DFT results

* Ba3Zn2Ga3 (Cmcm): r2SCAN wavelength (dip in reflectance) 550 nm, reflectance (dip in reflectance) 46 %
* ScCrRu2C (P4/mmm): r2SCAN wavelength (dip in reflectance) 550 nm, reflectance (dip in reflectance) 50 %